| Crystal | Symmetry | Functional | C–O nearest-neighbor distance [Å] |
|---|---|---|---|
| C₁₁H₁₂F₂N₄O₃ | P2₁, No. 4 | r2SCAN+rVV10 | 1.40 |